At the r2SCAN shifted to the HSE06 gap + SOC level, tetragonal NaPb2LaS4 [I4/mmm, No. 139] shows a refractive index extrapolated to infinite wavelength of 3.27, an optical dielectric constant of 10.7, an index of refraction at 589 nm of 3.65, a long-wavelength birefringence of 0.088, a 589 nm birefringence of 0.126 and a direct absorption onset at α = 1 μm⁻¹ of 0.77 eV.